First-principles data

Crystal, Functional, Remark, Log10 of the forward rate constant in s⁻¹ (200 °C), Log10 of the forward rate constant in s⁻¹ (300 °C), Log10 of the forward rate constant in s⁻¹ (400 °C), "Log10 of the backward rate constant in s⁻¹ (300 °C, per site at unit coverages)"
"loss of one Cl atom from adsorbed Al(C2H5)Cl to the Al/Sc-terminated Al3Sc(111) surface, leaving Al(C2H5)* and Cl*", harmonic transition-state theory on rev-vdW-DF2, this method missed its lab check on barriers, 10.5, 10.9, 11.2, 11.2